CdGa2O4 in R3m, shear strain of +3% between the [1-100] and [0001] directions | DFT-PBEsol | strain energy 0.001 meV per atom | tangential stress 0.218 GPa
Pb2HfZrO6 in P4mm, (100) biaxial strain, ε = -1% | DFT-PBEsol | strain energy 2.781 meV per atom | mean in-plane stress σ_∥ (positive = tensile) -3.047 GPa